Computed values

Calculations on Pd9Ni2Au (P4/mmm) with EAM (force field) yield an elastic constant C44 of 70.37 GPa, a Poisson's ratio (Voigt–Reuss–Hill average) of 0.379, a longitudinal sound velocity vl (polycrystalline) of 4.506 km s⁻¹, a polycrystalline shear wave velocity of 1.989 km s⁻¹ and a θD from the mean sound velocity of 274.5 K.
Calculations on Ag3TaSeTe3 (No. 160) with DFT-PBEsol yield a crystal density of 7.864 g/cc, a mean distance to the closest neighbouring atom of 2.645 Å, a cell length a of 12.07 Å, a lattice constant c of 4.853 Å and an average distance from the Ag site to its 5 nearest neighbors of 2.889 Å.
With SevenNet-l3i5 (machine-learned potential), we obtain for Au6In5 (No. 12) (under uniaxial strain of -3% in the [100] direction) (remark: doubtful: it relaxed to a cell whose proportions differ from the given one's by over 8%) a ΔE vs. the undeformed cell of 1.112 meV per atom and a σ_uniaxial (tensile > 0) of -0.459 GPa.
With AM05, we obtain for BaSrCaPbSe4 (No. 1) (remark: doubtful: it includes the strain energy of another functional's geometry) an energy difference ΔE with respect to the P2/m ordered configuration of -7.399 meV per atom.
Calculations on Zn3Hg3Se5Te (No. 12) (with the lattice vectors of Zn3Sn3Se5Te) with DFT-r2SCAN yield a mean distance to the closest neighbouring atom of 2.618 Å and an average distance from the Hg site to its 6 nearest neighbors of 2.899 Å.
With GW (G0W0 from HSE06), we obtain for Cu2In2Te3S (No. 5) (under uniaxial strain of +2.4% in the [001] direction) a calculated bandgap of 0.94 eV.
Calculations on HfMo2Se4Te2 (No. 8) with HISS yield a density of electronic states g(E) within roughly 0.2 eV on either side of the Fermi level of 0.318 states/eV per atom.
With DFT-PBEsol, we obtain for BaSrSn2Br12 (No. 166) a conduction-band effective mass of 0.31 mₑ.